| crystal | case | functional | remark | contrib. of named motion to band [%] |
|---|---|---|---|---|
| hydroxylated monoclinic HfO2(-111), with 2.3 terminal OH and 2.3 bridging OH per nm² | band of the skeletal bend at Mo bonded to Cl and four O (mixed with the skeletal bend at Hf bonded to seven O; one mode per cell) at the reacting site before the step O-H* + O-MoO2Cl* → (O)2MoO2* + HCl (earlier: MoO2Cl2 binds at O-H and loses Cl as HCl), 1.3 nm² cell | r²SCAN+rVV10 | other bonds also changed, which the equation doesn't show; less sure, as it couples to atoms that were held | 55 |
| Si(110) with adsorbed H covering the rest of the surface | band of the twist of SiH2 bonded to Ge and Si (mixed with the rock of SiH3 bonded to Si; one mode per cell) at the reacting site after the step Si2H6(g) → Si2H5* + H* (at two bonded surface atoms (bare Si and bare Ge)), 1.3 nm² cell | r²SCAN+rVV10 | the product may have lower forms | 74 |
| clean germanium (100) surface with p(2×2) dimer buckling | band of the rock of CH3 bonded to C (mixed with the N-C stretch of CH2 bonded to C and N; C-C stretch of CH3 bonded to C; the 2nd highest in wavenumber of 3 such; one mode per cell) at the reacting site after the step Hf(NEtMe)4 → Hf(NEtMe)3* + NEtMe*, 1.3 nm² cell | r²SCAN+rVV10 | the product may have lower forms | 25 |
| Q³ α-cristobalite SiO2(101) surface (4.9 SiOH nm⁻²) | band of the rock of CH3 bonded to C (mixed with the twist of CH2 bonded to C and Zn; the higher in wavenumber of 2 such; one mode per cell) at the reacting site after the step O-SiMe3* + ZnEt2 → O-ZnEt* + SiMe3Et (earlier: SiMe3(NMe2) binds at O-H and loses NMe2 as HNMe2), 1.6 nm² cell | r²SCAN+rVV10 | the product may have lower forms | 43 |